Computed values

Q: What does ωB97M-V//r2SCAN+rVV10 with a CCSD(T) cluster correction give for the reaction SiH2Cl2(g) + H* → SiH2Cl* + HCl(g) (exchange with a surface group; the two bonds swap partners) at a surface Ge atom on H-terminated Ge(110) (1.36 nm² cell) (remark: not checked against measurements)?
A: The adsorption energy before reaction (negative if bound) is -0.30 eV, the reaction energy (from the separated reactants to the separated products) is 0.50 eV, the reaction energy (from the separated reactants to the adsorbed products, before desorption) is 0.35 eV and the desorption energy of the gaseous product is 0.14 eV.

Q: What does r2SCAN+rVV10 give for the reaction Si2H6(g) → Si2H5* + H* (dissociative adsorption) at the two atoms of one dimer (bare Si and bare Si) on clean Si(001)-(2×1) (2.36 nm² cell) (remark: not checked against measurements)?
A: The adsorption energy before reaction (negative if bound) is -0.63 eV and the reaction energy (from the separated reactants to the product) is -2.54 eV.